monoclinic SnCdGe<sub>2</sub>O<sub>7</sub> (space group C2) was studied in DFT (PBEsol), where its calculated minimum vertical band gap equals 1.972 eV.
Within BLYP, NaCl-type ScS (+1.5% biaxial strain in the (110) plane, other dimensions held) (remark: without LO-TO splitting) is found to have a top zone-centre optical mode of 257 cm⁻¹.
Al4PSb3 (space group Pmm2) (-1% biaxial strain in the (001) plane) was studied in DFT (PBEsol), where its electron band mass equals 0.21 m₀.
Within PET-OMAD-S (machine-learned potential), tetragonal Sr<sub>2</sub>ZrTiO<sub>6</sub> (strontium zirconium titanium oxide) (space group P4/mcc) (+3% biaxial strain in the (001) plane, other dimensions held) is found to have an energy difference ΔE with respect to the unstrained lattice of 23.62 meV/atom and a mean in-plane stress (negative in compression) of 9.277 GPa.